[r2SCAN meta-GGA] orthorhombic TbRe₂SiC (space group Cmcm): reflection dip wavelength λ_dip = 420 nm, reflectance at the local minimum of the reflection spectrum = 41 %
[r2SCAN meta-GGA] orthorhombic ScTiAg (space group Cmcm): reflection dip wavelength λ_dip = 570 nm, reflectance at the local minimum of the reflection spectrum = 54 %
[r2SCAN meta-GGA] orthorhombic Nb₅Te (space group Cmmm): reflection dip wavelength λ_dip = 400 nm, reflectance at the local minimum of the reflection spectrum = 53 %
[r2SCAN meta-GGA] cubic Mn₂FeGa (space group Fm3̄m): reflection dip wavelength λ_dip = 480 nm, reflectance at the local minimum of the reflection spectrum = 44 %
[r2SCAN meta-GGA] orthorhombic CaCuGe₂ (space group Cmcm): reflection dip wavelength λ_dip = 560 nm, reflectance at the local minimum of the reflection spectrum = 43 %
[r2SCAN meta-GGA] ScZr3Ru4 (space group Pmmm): reflection dip wavelength λ_dip = 460 nm, reflectance at the local minimum of the reflection spectrum = 46 %
[r2SCAN meta-GGA] tetragonal Y₃MgAg₄ (space group P4/mmm): reflection dip wavelength λ_dip = 540 nm, reflectance at the local minimum of the reflection spectrum = 39 %
[r2SCAN meta-GGA] cubic GaSn (space group Pm3̄m): reflection dip wavelength λ_dip = 720 nm, reflectance at the local minimum of the reflection spectrum = 85 %